| compound | symmetry | case | functional | work function [eV] |
|---|---|---|---|---|
| TiSi | Cmmm, #65 | (010) face, 4.1 Å film | PBEsol | 3.7 |